{"compound": "TaSe2", "space_group": "P-3m1", "method": "r2SCAN+D4", "maximum magnetic moment on an individual atom [μB]": 0.41, "saturation magnetisation μ_0M_s [T]": 0.13, "Fermi-level spin polarization magnitude [%]": 35, "FM stabilisation energy against the most favourable competing order [meV per magnetic atom]": 1}
{"compound": "CsTeClF6", "space_group": "R3m", "method": "r²SCAN", "atomic volume [Å³/atom]": 24.3}
{"compound": "LiGd2Cu", "space_group": "Fm-3m", "method": "PBE", "maximum magnetic moment on an individual atom [μB]": 7.08, "saturation magnetisation μ_0M_s [T]": 0.00, "Fermi-level spin polarization magnitude [%]": 0.0, "FM stabilisation energy against the most favourable competing order [meV per magnetic atom]": -23}
{"compound": "CaB2C", "space_group": "R-3m", "method": "r²SCAN", "net magnetization [Bohr magnetons per atom]": 0.00}
{"compound": "LiCuF4", "space_group": "P21/c", "method": "r²SCAN", "calculated minimum direct band gap [eV]": 1.34}
{"compound": "Ba2CuTa3O10", "space_group": "P4/mmm", "method": "HSE06", "calculated band gap [eV]": 1.33}
{"compound": "Cs2CuAuSe6", "space_group": "C2", "method": "r2SCAN+rVV10", "formation energy [eV per atom]": -0.55}
{"compound": "NiBe7C2", "space_group": "I4/mmm", "method": "r²SCAN", "theoretical density [g/cm³]": 3.28, "E_hull (compound itself excluded from the hull) [meV/atom]": 61, "cohesive energy per atom [eV per atom]": 4.88, "total DOS at the Fermi energy [per eV per atom]": 0.06}
{"compound": "ZrV2S4", "space_group": "C2/m", "method": "r2SCAN+D4", "net magnetization [Bohr magnetons per atom]": 0.00}
{"compound": "BaBe4O5", "space_group": "C2/m", "method": "r²SCAN", "net magnetization [Bohr magnetons per atom]": 0.00}
{"compound": "FeTe", "space_group": "P42/mmc", "method": "r²SCAN", "formation energy [eV per atom]": 0.34}
{"compound": "Fr2InBr5", "space_group": "P4/mmm", "method": "r²SCAN", "theoretical density [g/cm³]": 4.64, "E_hull (compound itself excluded from the hull) [meV/atom]": 8}
{"compound": "TlI3Cl6", "space_group": "R-3", "method": "r²SCAN", "net magnetization [Bohr magnetons per atom]": 0.00}
{"compound": "Ga2Te3", "space_group": "Cc", "method": "PBE", "net magnetization [Bohr magnetons per atom]": 0.00}
{"compound": "CuNbS2", "space_group": "P63/mmc", "system": "no spin", "method": "PBE", "formation energy [eV per atom]": -0.80}
{"compound": "K2C2O4", "space_group": "Pbam", "method": "r²SCAN", "theoretical density [g/cm³]": 2.43, "cohesive energy per atom [eV per atom]": 5.22}